Simulation summary

1. Ba5Te3I4 (#12): r2SCAN meta-GGA energy of formation -2.0 eV per atom
2. AlTe (#194): rev-vdW-DF2 calculated band gap 0.8 eV